Calculated properties

crystal & symmetry & case & method & remark & highest-frequency Γ mode without LO–TO splitting [cm⁻¹] \\
\hline
monoclinic RbGeBrI2 & Cm & - & PBE & without LO-TO splitting & 187 \\
trigonal gallium aluminum arsenide (Ga2AlAs3) & P3m1 & +2% strain along the [11-20] axis, no transverse cell relaxation & GFN1-xTB (tight binding) & without LO-TO splitting & 321 \\